First-principles data

At the HSE06 hybrid DFT level, a Si dangling bond (backed by three O) near the interface of nitrided SiO2 on Si0.75Ge0.25(110) strained to Si (6.1 Å into the amorphous SiO2 from interface 1) (remark: one site in one model; this method missed its lab check) shows an effective correlation energy U (charge 0) of 1.74 eV.
At the RPBE//rev-vdW-DF2 level, the reaction cyclo[CH(SiCl2)CHCHCHCH]* → cyclo[CH(SiCl)CHCHCHCH]* + Cl* on Si-terminated TiSi(210) (axes b < c < a) (remark: not checked against measurements) shows a reaction energy (each species adsorbed separately) of -0.20 eV.
According to r2SCAN+rVV10, Br-covered Ru(0001) at a coverage of 5.3 Br atoms/nm², starting from the clean surface (0.76 nm² cell) has a mean Bader charge (added Br bonded to 3 Ru, in an fcc hollow) of -0.38 e and a mean Br-Ru bond length (added Br bonded to 3 Ru, in an fcc hollow) of 2.607 Å.
According to GGA-PBEsol, cerium-doped ZrO$_{2}$ in the polar Pca2_1 phase, Ce on 12.5% of cation sites (stress-free, one quasi-random Zr28Ce4O64 cell, lowest unconstrained path found for polarization reversal in 32 formula units) (remark: not checked against measurements) has a switching barrier of 19.9 meV per formula unit.
According to ωB97X-D3(BJ), the product complex of the gas-phase ligand exchange Ir(MeCp)(chd) + Al(CH3)3 → Ir(CH3)(chd) + Al(MeCp)(CH3)2 (singlet; chd: 1,3-cyclohexadiene) has a Ir-C distance (bond that the reaction breaks) of 2.29 Å, a Ir-C Mayer bond order (bond that the reaction breaks) of 0.88, a Al-C distance (bond that the reaction breaks) of 2.78 Å, a Al-C Mayer bond order (bond that the reaction breaks) of 0.12, a Ir-C distance (bond that the reaction forms) of 2.08 Å and a Ir-C Mayer bond order (bond that the reaction forms) of 0.96.
According to r2SCAN + SOC, AlHf$_{2}$ (space group I4/mcm) (r2SCAN structure) has a mean Fermi velocity of 3.72 ×10⁵ m/s.
According to GGA-PBEsol, Re$_{2}$P (space group Pnma) (r2SCAN structure, axes b < a < c) has a ballistic conductance per area (across the (001) plane) of 0.608 ×10¹⁵ S/m², a ballistic conductance per area (across the (100) plane) of 0.522 ×10¹⁵ S/m², a ballistic conductance per area (across the (010) plane) of 0.578 ×10¹⁵ S/m², a ballistic conductance per area (across the (110) plane) of 0.550 ×10¹⁵ S/m², a ballistic conductance per area (across the (101) plane) of 0.554 ×10¹⁵ S/m² and a ballistic conductance per area (across the (011) plane) of 0.594 ×10¹⁵ S/m².
At the RPBE//rev-vdW-DF2 level, the reaction Ta((CH3)3CN)* → Ta* + (CH3)3CN* on N-terminated ε-TaN(10-11) (remark: this method puts whole depositions too far uphill) shows a reaction energy (each species adsorbed separately) of 0.34 eV.
At the r2SCAN meta-GGA level, a Ga atom (bonded to 4 O; to 5 O without the defect; 3.63 Å from the defect) at an O vacancy holding two H (charge 0; as two H on metals; the missing O was bonded to 1 Ga and 3 Zn; nearest metals Zn at 2.0 Å, Zn at 2.1 Å, Ga at 2.6 Å, Zn at 2.8 Å and Zn at 3.3 Å) in amorphous oxide with a metal composition of In:Ga:Zn = 1:3:6 (remark: not checked against measurements; a learned potential made the glass; with the core hole its sign may differ) shows an initial-state Ga 1s binding-energy shift (relative to its element's mean in the defect-free film) of 0.23 eV and an initial-state Ga 1s binding-energy shift (relative to the same atom without the defect) of 0.24 eV.
At the ωB97M-V/C-PCM//B3LYP-D4 level, the wet-etch step in which H$_{3}$PO$_{4}$ in water breaks the Ga-As bond of the GaAs cluster model Ga(OH)$_{2}$(H$_{2}$O)-AsH$_{2}$ (4 further explicit waters, etchant at 1 mol/L, a path on which the metal first binds the new group) (remark: this method missed its lab check; includes the metal's uptake of water; the metal may hold too few waters) shows a Gibbs energy of the reactant complex relative to the separated reactants (25 °C) of -18.8 kJ/mol, a Gibbs energy of the first transition state relative to the separated reactants (Ga-O forms, 25 °C) of 14.4 kJ/mol, a Gibbs energy of the first intermediate relative to the separated reactants (with the bond whole and a new group other than water on the metal, 25 °C) of -44.5 kJ/mol, a Gibbs energy of the second transition state relative to the separated reactants (2 H transfers, 25 °C) of 61.6 kJ/mol, a Gibbs energy of the second intermediate relative to the separated reactants (with the bond whole and a new group other than water on the metal, 25 °C) of 7.3 kJ/mol and a Gibbs energy of the third transition state relative to the separated reactants (Ga-As breaks, 25 °C) of 6.4 kJ/mol.
At the ωB97X-D3(BJ) level, gaseous BCl3(PH3)⁻ (doublet, anion of: trichloro(phosphine)boron) shows a highest Hirshfeld spin population on one Cl atom of 0.06 and a Hirshfeld spin population on the phosphine ligand of 0.68.
At the r2SCAN+rVV10 level, one Ne atom in ordinary-density a-SiO$_{2}$ constructed with a bond-switching algorithm (at one cell's bottleneck, in a ring of 8 Si and 8 O atoms, centred 2.15 Å from the nearest atom of the undisturbed glass, closest contact Ne to O 2.43 Å) (remark: this method missed its lab check on average over such films; the glass is a bond-switching model) shows a barrier to permeation (highest point of the easiest path through the glass, relative to the free gas) of 0.38 eV, a barrier to diffusion (highest point of the easiest path through the glass, relative to the lowest site) of 0.54 eV and a zero-point correction to the barrier to permeation of 0.02 eV.
According to r2SCAN+rVV10, a surface Al atom (bonded to 6 Ni and 4 Al, and to O of the adsorbate; 0.1 Å above the adsorbate-free surface's top heavy atom) beside intact adsorbed H2O2 on clean (110) surface of NiAl (coverage 1.08 per nm²) (remark: at best metastable, as a reacted form is lower) has a shortest bond length Al-Ni of 2.49 Å, a longest bond length Al-Ni of 2.63 Å, a shortest bond length Al-Al of 2.86 Å, a longest bond length Al-Al of 3.00 Å and a bond length Al-O (to the adsorbate) of 2.02 Å.
According to r2SCAN meta-GGA, an O atom (bonded to 1 In and 2 Ga; 1.89 Å from the defect) at interstitial H (charge +1; as a hydroxyl; nearest metals In at 2.7 Å, In at 2.7 Å, Ga at 2.8 Å, In at 2.8 Å and In at 2.9 Å) in a-InGaO (In:Ga = 1:1) (remark: such values missed their lab check; a learned potential made the glass; includes a lasting rearrangement of the glass) has a quadrupole coupling C_Q of ¹⁷O of 4.72 MHz and a field-gradient asymmetry η of 0.35.
According to r2SCAN meta-GGA, an In atom (bonded to 6 O; to 7 O without the defect; 3.96 Å from the defect) at an O vacancy holding one H (charge -1; as H on metal; the missing O was bonded to 1 In and 3 Zn; nearest metals Zn at 1.6 Å, Zn at 1.8 Å, In at 2.0 Å, Zn at 2.2 Å and Zn at 3.1 Å) in amorphous oxide with a metal composition of In:Ga:Zn = 5:1:6 (remark: not checked against measurements; a learned potential made the glass; it may ionize in a larger cell; metals trap two of the electrons, and in HSE06 such forms are almost never as stable as charge +1; without the cell's charged background, about 0.2 eV higher per unit of positive charge; with the core hole its sign may differ) has an initial-state In 1s binding-energy shift (relative to its element's mean in the defect-free film) of -0.05 eV and an initial-state In 1s binding-energy shift (relative to the same atom without the defect) of -0.07 eV.
According to r2SCAN meta-GGA, an O atom (bonded to 1 In, 1 Ga and 1 Zn; 3.23 Å from the defect) at interstitial H (charge -1; as H on metal; nearest metals Ga at 1.7 Å, Zn at 1.9 Å, Ga at 2.4 Å, Ga at 2.6 Å and Ga at 3.2 Å) in amorphous InGaZnO4 (cooled at 3 K/ps) (remark: not checked against measurements; a learned potential made the glass; usually not the lowest form at this charge; without the cell's charged background, about 0.2 eV higher per unit of positive charge; with the core hole its sign may differ) has an initial-state O 1s binding-energy shift (relative to its element's mean in the defect-free film) of 0.33 eV and an initial-state O 1s binding-energy shift (relative to the same atom without the defect) of -0.05 eV.
At the RPBE on r2SCAN+rVV10 geometries level, single Pb atom on freestanding 1H-WS$_{2}$ monolayer with an S divacancy formed by removing the top and bottom S atoms of one column (remark: the same calculation in r2SCAN+rVV10 missed its lab check) shows a binding energy (at its deepest site, against the free atom, positive if bound) of 1.81 eV, an energy relative to the free atom (at the transition state for passing through) of 4.28 eV, an energy relative to an adatom on the pristine sheet (at its deepest site) of -1.38 eV and an energy relative to an adatom on the pristine sheet (at the transition state for passing through) of 4.71 eV.
According to LAK on r2SCAN geometries, a Ga atom (neighbours O at 1.81, 1.85, 1.87 and 1.96 Å; nearest metal Ga at 2.80 Å; 4.53 Å from the defect) at an O vacancy (charge +1; the missing O was bonded to 3 Ga; nearest metals Ga at 1.7 Å, Ga at 2.3 Å, Ga at 3.1 Å, Ga at 3.3 Å and Ga at 3.6 Å) in Ga$_{2}$O$_{3}$ in the amorphous phase (remark: not checked against measurements; a learned potential made the glass; the isotropic part lacks core polarization; this form is never the stable one in HSE06) has an isotropic ⁶⁹Ga hyperfine coupling of 35.1 MHz, a principal ⁶⁹Ga hyperfine value (smallest in size) of 31.3 MHz, a principal ⁶⁹Ga hyperfine value (middle in size) of 31.6 MHz and a principal ⁶⁹Ga hyperfine value (largest in size) of 42.6 MHz.
At the r2SCAN+rVV10 level, the reaction CF3C2H4SH → C3H4F3S* + H* (by S-H scission, with the H going to the surface's N) on bare TiN(100) slab (1.16 nm² cell) shows a length of the new H-N bond in the product of 1.05 Å.
According to r2SCAN-D4//ωB97X-D3(BJ), the dissociation of gaseous WCl$_{3}$(NH$_{2}$) into WCl$_{3}$ and NH$_{2}$ (remark: not checked against measurements) has a bond dissociation energy at 0 K of 3.58 eV.
According to HSE06 on r2SCAN geometries, a Zn atom (bonded to 4 O; 3.84 Å from the defect) at an O vacancy (charge 0; the missing O was bonded to 1 In, 1 Ga and 2 Zn; nearest metals Zn at 1.6 Å, In at 1.9 Å, Zn at 2.3 Å, Ga at 2.5 Å and Zn at 3.2 Å) in amorphous oxide with a metal composition of In:Ga:Zn = 1:1:2 (remark: such values missed their lab check; a learned potential made the glass; it may ionize in a larger cell; includes a lasting rearrangement of the glass; the sign means little, as η is near 1) has a quadrupole coupling C_Q of ⁶⁷Zn of 20.9 MHz.
At the r2SCAN+rVV10 level, rock-salt Al$_{0.83}$Sc$_{0.17}$N doped with 50 at.% Ga (cation basis) (stress-free, one quasi-random Ga24Al16Sc8N48 cell) (remark: the same calculation in HSE06 missed its lab check) shows a theoretical band gap (counting any defect levels) of 2.50 eV.
According to r2SCAN + Landauer transport, asymmetric CSL boundary of fcc Cu with an N interstitial, Σ75, 52.2°, (3 $\bar{4}$ 0)/(2 $\bar{1}$1 10) (site ranked 12 of 90 from the most stable by a learned potential, 1.04 solute atoms per nm²) (remark: this method missed its lab check on pure metals' clean boundaries) has a specific resistance added to the clean boundary's of 0.145 fΩ m², a specific resistance of 0.341 fΩ m², a mean electron reflection probability of 28.5 % and a Landauer conductance per area of 0.8353 ×10¹⁵ S/m².
At the r2SCAN-D4//PBE0-D3(BJ) level, the gas-phase reaction MoCpH(CO)3 → MoCp(CO)3 + H (remark: not checked against measurements) shows a bond dissociation enthalpy at 298 K of 275.8 kJ/mol.
At the rev-vdW-DF2 level, the reaction cyclo[CH(CH2CH3)CH2CH2CH2CH2]* → cyclo[C(CH2CH3)CH2CH2CH2CH2]* + H* on Al-terminated RuAl(100) (remark: this method missed its lab check) shows an activation barrier from the adsorbed reactant of 1.59 eV and an energy of the transition state relative to the gas-phase reactant of 1.03 eV.
At the HSE06 hybrid DFT level, a near-interface N dangling bond back-bonded to two Si for Si$_{3}$N$_{4}$ on polar GaN faces (5.5 Å into the amorphous Si3N4 from interface 1, the Ga face, (0001), of GaN against Si3N4, total charge 0, reaction: N• + H2 → N-H + H) (remark: one path at one site in one model; an end point may not be fully relaxed; more than one step, with one saddle converged; the path dips below its end; not checked against measurements) shows a reverse barrier of 1.16 eV.
According to GGA-PBEsol, orthorhombic Pca2₁ HfO$_{2}$ ((101) film at 0% biaxial strain, uniform polarization reversal with the polar and spacer layers swapping roles) (remark: not checked against measurements) has a switching barrier of 70.5 meV per formula unit and a spontaneous polarization (half the charge switched along c) of 54.4 μC/cm².
According to GGA-PBEsol, the vacancy-mediated Zr self-diffusion jump in ZrSi$_{2}$ (space group Cmcm) (3.64 Å jump with fractional vector 0, -0.21, -0.5) (remark: not checked against measurements; another atom leaves its site on the way) has an energy barrier of 5.29 eV.
At the harmonic transition-state theory on RPBE//rev-vdW-DF2 level, the reaction CH* → C* + H* on Al/Sc-terminated Al3Sc(111) precovered with 14.6 N per nm² (1.16 nm² cell) (remark: the surface itself rearranges; the layer rearranges into a higher form than its reference, and a lower one may exist; the layer rearranges into a lower form than its reference; the layer has a lower arrangement that the search missed; the barrier may be too high, as the path starts above the reactants' lowest state; counts from the reactant's rearranged layer; may include a further rebuilding of the surface) shows a log10 of the backward rate constant in s⁻¹ (300 °C, per site at unit coverages) of -14.4.
According to LAK on r2SCAN geometries, an O atom (bonded to 3 In; 2.92 Å from the defect) at an O vacancy (charge +2; the missing O was bonded to 4 In; nearest metals In at 2.1 Å, In at 2.4 Å, In at 2.6 Å, In at 2.6 Å and Zn at 3.4 Å) in amorphous In-Ga-Zn oxide (In:Ga:Zn = 10:1:1) (remark: such values missed their lab check; a learned potential made the glass) has a quadrupole coupling C_Q of ¹⁷O of 3.93 MHz.
According to r2SCAN meta-GGA, the polar Pca2₁ phase of Hf$_{0.5}$Zr$_{0.5}$O$_{2}$ with 6.25 cat.% Al and compensating vacancies on 1.56% of O sites (clamped to the polar phase's (001) plane at 0% biaxial strain, in its own lowest orientation, one quasi-random Hf15Zr15Al2O63 cell) (remark: not checked against measurements) has a theoretical band gap (counting any defect levels) of 4.07 eV.
According to r2SCAN meta-GGA, Se-substituted InP (F-43m, 3.7% Se occupancy on the P site, 7.3×10²⁰ cm⁻³) (periodic array of neutral dopants, at the undoped r2SCAN+rVV10 lattice, no spin-orbit coupling) (remark: not checked against measurements) has a dopant scattering potential for electrons (rms matrix element times cell volume, between states 0.62 Å⁻¹ apart and 0.83 eV from the band edge) of 71 eV Å³.